Simulation summary

the aqueous oxidation of the Si-Si bond of SiH2-Si on an edge of a ten-atom cage cut from silicon and capped with H, as on a (100) face (a cluster model of silicon) by H2O2 with NH3, 3 further explicit waters, etchant at 1 mol/L, its parts already together, multistep oxidation by LC-ωPBE-D3(BJ)/SMD//B3LYP-D4 (remark: this method missed its lab check) -> free energy of the pre-reaction complex with respect to the isolated reactants at 25 °C 23.7 kJ/mol, relative Gibbs energy of TS1 (Si-O formation, 25 °C, separated reactants taken as zero) 61.0 kJ/mol, ΔG(separated reactants → intermediate adduct) at 25 °C 54.1 kJ/mol, G(TS2) − G(separated reactants) for Si–O bond making, Si–Si and O–O bond breaking and H transfer at 25 °C 109.8 kJ/mol, Gibbs free energy of the product complex relative to the separated reactants at 25 °C -418.9 kJ/mol